{"compound": "low-density non-crystalline SiO2", "system": "one triplet O2 molecule, at one cell's bottleneck, in a ring of 8 Si and 8 O atoms, centred 2.37 Å from the nearest atom of the undisturbed glass, closest contact O to O 2.59 Å, at the transition state", "method": "r2SCAN+rVV10", "remark": "the glass is a bond-switching model; the search can miss sites where the gas takes an electron or reacts", "harmonic wavenumber of the guest with the glass held still (highest mode) [cm-1]": 1620, "harmonic wavenumber of the guest with the glass held still (2nd highest mode) [cm-1]": 240, "harmonic wavenumber of the guest with the glass held still (3rd highest mode) [cm-1]": 210, "harmonic wavenumber of the guest with the glass held still (4th highest mode) [cm-1]": 130, "harmonic wavenumber of the guest with the glass held still (5th highest mode) [cm-1]": 100}